Calculated properties

| Compound | System | Method | Remark | Mo 3d5/2 core-level binding energy relative to E$_{F}$ (calibrated against one experimental peak) [eV] | ΔBE(Mo 3d5/2) vs. the substrate peak [eV] |
|---|---|---|---|---|---|
| bare Mo(110) | surface Mo atom (bonded to 10 Mo, and to 2 C of the adsorbate; 0.1 Å above the adsorbate-free surface's top heavy atom; one of 3 alike) beside the adsorbed product of the step RuCp2 → Ru(C5H5)* + C5H5*, coverage 0.89 per nm² | PBEsol ΔSCF on r2SCAN+rVV10 geometries | its lab check passed, but had no case like this; the product may have lower forms | 227.81 | -0.09 |